{"compound": "Zr₄Co₇Ge₆", "space_group": "Im-3m", "system": "Pb incorporated on the Ge sublattice (Pb_Ge), 1 out of 12", "method": "r²SCAN", "a-axis lattice constant [angstrom]": 7.879, "average of the 5 shortest interatomic distances from the doping site [angstrom]": 2.606, "ΔV/V (per-atom volumes) [%]": 2.056}
{"compound": "VCrFe₄Pt₁₈", "space_group": "I4/mmm", "method": "PET-OMat-S (machine-learned potential)", "remark": "not the ground state", "GH [GPa]": 82.88, "Hill-averaged Young's modulus [GPa]": 218.6, "max. Γ phonon freq. (computed cell) [1/cm]": 207.3, "energy of mixing ΔE_mix (reference states: VFe₂Pt₉ and CrFe₂Pt₉, both in space group P4/mmm) [meV atom⁻¹]": -1.109, "polycrystalline Poisson's ratio ν (Hill average)": 0.319, "longitudinal wave velocity of the polycrystalline aggregate [km s⁻¹]": 4.181}
{"compound": "Li₃NdBi₂", "space_group": "P-3m1", "method": "GGA-PBEsol", "ΔEf [eV/atom]": -0.7}
{"compound": "Cu₂HgBr₃I", "space_group": "Cm", "system": "neutral vacancy on the Br sublattice (V_Br) (site 2 of 2), 35-site supercell", "method": "r2SCAN+D4", "net μ_spin per cell [Bohr magnetons]": 1, "highest spin moment of any atom [Bohr magnetons]": 0.122}
{"compound": "MgRhNiIn", "space_group": "F-43m", "system": "(110) surface, 4.4 Å film", "method": "r²SCAN", "nearest-neighbor distance averaged over all atoms [angstrom]": 2.598, "distance between the top and bottom atomic planes of the slab [angstrom]": 2.797, "shortest interatomic distance d_min [angstrom]": 2.557}
{"compound": "Mo2Si3C5", "space_group": "Imm2", "method": "r²SCAN", "density of states N(E) averaged over approximately EF ± 0.2 eV [states/eV per atom]": 0.300}
{"compound": "TiTaNbIr", "space_group": "F-43m", "method": "GGA-PBEsol", "mean atomic volume [Å³/atom]": 16}
{"compound": "MgZr₃", "space_group": "Pmmn", "system": "(100) surface plane, 10.3 Å slab", "method": "EAM (force field)", "surface energy γ [J/m2]": 1.3}
{"compound": "Au2Cu2Sn", "space_group": "P4/mbm", "system": "Pb substituting for Sn, 1 in 6", "method": "SOGGA", "remark": "doubtful: it includes the strain energy of another functional's geometry", "substitution energy [eV]": 0.6}
{"compound": "LiCNS", "space_group": "Pnma", "system": "(010) surface plane, 9.1 Å slab", "method": "PBEsol+D3(BJ)", "IP [eV]": 5.9}
{"compound": "WMoS2Se2", "space_group": "C2/m", "method": "SevenNet-l3i5+D3(BJ) (machine-learned potential)", "GH [GPa]": 30.99, "Hill-averaged Young's modulus [GPa]": 79.21, "polycrystalline Poisson's ratio ν (Hill average)": 0.278}
{"compound": "Sr₃Pd₂As₃", "space_group": "Cmcm", "method": "r²SCAN", "mean atomic volume [Å³/atom]": 25}